Computed values

With LAK on r²SCAN geometries, we obtain for an In atom (bonded to 5 O at 2.05 to 2.22 Å) (the higher in coupling of 2 such) in amorphous InGaZnO4 of low density (5.53 g/cm³) (defect-free, quenched sample 1) (remark: such values missed their lab check, which had only other elements; a learned potential made the glass) a QCC C_Q for In-115 of 160 MHz.